rigid-ion Morse (force field) run on BaCaTi2O6 [Amm2], -0.5% biaxial strain in the (001) plane (remark: doubtful) finished: energy relative to the unstrained cell = 0.677 meV/atom, mean in-plane stress, positive in tension = -1.802 GPa
PET-OMat-S (machine-learned potential) run on 2H-BaCoO3 [P63/mmc], +1% biaxial strain in the (0001) plane finished: energy relative to the unstrained cell = 1.633 meV/atom, mean in-plane stress, positive in tension = 2.022 GPa
rigid-ion Morse (force field) run on SrTiO3 [#38], +2% (010) biaxial strain (remark: doubtful) finished: energy relative to the unstrained cell = 10.20 meV/atom, mean in-plane stress, positive in tension = 6.561 GPa
DFT (r2SCAN) run on ordered In0.5Ga0.5As [#156], -0.75% (11-20) biaxial strain finished: energy relative to the unstrained cell = 1.245 meV/atom, mean in-plane stress, positive in tension = -0.995 GPa
DFT (PBE) run on B1 MgS, -1.5% (001) biaxial strain finished: energy relative to the unstrained cell = 4.204 meV/atom, mean in-plane stress, positive in tension = -2.605 GPa
SevenNet-0 (machine-learned potential) run on La2NiZnS6 [#148], +1% (0001) biaxial strain finished: energy relative to the unstrained cell = 1.305 meV/atom, mean in-plane stress, positive in tension = 1.056 GPa
MACE-MPA-0 (machine-learned potential) run on Ti4CN3 [C2/m], +2% biaxial strain in the (010) plane, other dimensions held finished: energy relative to the unstrained cell = 14.83 meV/atom, mean in-plane stress, positive in tension = 11.71 GPa
rigid-ion Morse (force field) run on Cu2O [#224], +2.4% (111) biaxial strain finished: energy relative to the unstrained cell = 5.320 meV/atom, mean in-plane stress, positive in tension = 2.974 GPa
DFT (PBEsol) run on TiPO4 [#63], +0.5% (010) biaxial strain finished: energy relative to the unstrained cell = 0.327 meV/atom, mean in-plane stress, positive in tension = 1.284 GPa
SevenNet-0 (machine-learned potential) run on BaSrHf2O6 [#123], +2% (100) biaxial strain finished: energy relative to the unstrained cell = 11.95 meV/atom, mean in-plane stress, positive in tension = 6.130 GPa
DFT-LDA run on Ba2YGaTe5 [#36], -1.2% uniaxial strain parallel to [001] finished: energy relative to the unstrained cell = 0.385 meV/atom, uniaxial stress, positive in tension = -0.306 GPa
DFT (PBEsol) run on ordered Sc0.5Al0.5N [#164], ε_biax = +1.5% in the (0001) plane, all other strains zero finished: energy relative to the unstrained cell = 7.639 meV/atom, mean in-plane stress, positive in tension = 8.367 GPa
DFT-LDA run on GaSe, two-dimensional crystal, in-plane εxx = εyy = -1% finished: energy relative to the unstrained cell = 1.918 meV/atom, mean in-plane stress, positive in tension = -1.047 N/m
DFT-LDA run on Pb4SnSe5 [I4/mmm], -0.8% biaxial strain in the (001) plane finished: energy relative to the unstrained cell = 1.791 meV/atom, mean in-plane stress, positive in tension = -1.341 GPa
PET-OMAD-S (machine-learned potential) run on PbSi9 [I-4], +1.8% shear strain between [110] and [001] finished: energy relative to the unstrained cell = 1.192 meV/atom, shear stress = 0.999 GPa
PET-OMAD-S (machine-learned potential) run on NbP [I41md], -1.6% uniaxial strain along [110] finished: energy relative to the unstrained cell = 4.299 meV/atom, uniaxial stress, positive in tension = -5.459 GPa
PBE+D3(BJ) run on Ca3AsSb [#221], -1.2% uniaxial strain parallel to [110] finished: energy relative to the unstrained cell = 0.756 meV/atom, uniaxial stress, positive in tension = -0.631 GPa
DFT (PBEsol) run on Ti2TaNbCo8 [#160], uniaxial [11-20] strain of +4.5%, laterally clamped (remark: doubtful) finished: energy relative to the unstrained cell = 28.62 meV/atom
SevenNet-l3i5+D3(BJ) (machine-learned potential) run on SiGeP2O [#4], ε_biax = +1.5% in the (010) plane, all other strains zero finished: energy relative to the unstrained cell = 3.352 meV/atom, mean in-plane stress, positive in tension = 2.059 GPa
revPBE run on 3R-CuInO2, -2% (0001) biaxial strain finished: energy relative to the unstrained cell = 6.154 meV/atom, mean in-plane stress, positive in tension = -3.465 GPa
TPSS run on monoclinic TiO, -3% (001) biaxial strain finished: energy relative to the unstrained cell = 30.60 meV/atom, mean in-plane stress, positive in tension = -15.02 GPa
PET-MAD-S 1.6 (machine-learned potential) run on In2BAlN4 [#82], +2% (001) biaxial strain finished: energy relative to the unstrained cell = 6.569 meV/atom, mean in-plane stress, positive in tension = 4.631 GPa
DFT-LDA run on Cs2LiIrC6N6 [#225], +3.6% (001) biaxial strain finished: energy relative to the unstrained cell = 11.28 meV/atom, mean in-plane stress, positive in tension = 2.381 GPa
DFT (PBEsol) run on Hf2TiC3 [P2/m], -1.2% biaxial strain in the (001) plane (remark: doubtful) finished: energy relative to the unstrained cell = 5.731 meV/atom
GFN1-xTB (tight binding) run on ordered W0.5Mo0.5Se2, two-dimensional crystal, in-plane εxx = εyy = +2% finished: energy relative to the unstrained cell = 8.300 meV/atom, mean in-plane stress, positive in tension = 2.017 N/m
DFT (PBEsol) run on Na2SrV4O12 [P4/nbm], -1.5% uniaxial strain along [110] finished: energy relative to the unstrained cell = 0.646 meV/atom, uniaxial stress, positive in tension = -0.886 GPa
GFN1-xTB (tight binding) run on In4Ga3AlN8 [#156], -1% (11-20) biaxial strain finished: energy relative to the unstrained cell = 1.481 meV/atom, mean in-plane stress, positive in tension = -1.595 GPa
DFT (PBEsol) run on ordered InAs0.75Sb0.25 [#8], -0.8% uniaxial strain parallel to [100] finished: energy relative to the unstrained cell = 0.476 meV/atom, uniaxial stress, positive in tension = -0.628 GPa
MACE-MPA-0 (machine-learned potential) run on Pb3S2Se [#164], +0.75% uniaxial strain parallel to [11-20] finished: energy relative to the unstrained cell = 0.237 meV/atom, uniaxial stress, positive in tension = 0.360 GPa
MACE-MPA-0 (machine-learned potential) run on TiSnS4 [#74], [010]–[001] shear strain: +3.6% finished: energy relative to the unstrained cell = 2.465 meV/atom, shear stress = 0.992 GPa
PET-OMat-S (machine-learned potential) run on Ag5CuSn2 [Pm], +1.12% shear strain between [001] and [010] finished: energy relative to the unstrained cell = 0.120 meV/atom, shear stress = 0.193 GPa
rVV10 run on GeBi2Sb2Se7 [#156], -1% (0001) biaxial strain finished: energy relative to the unstrained cell = 1.512 meV/atom, mean in-plane stress, positive in tension = -0.867 GPa